First-principles data

* Hf5MoSi4 (space group P4/m): r2SCAN volume 17.2 Å³ per atom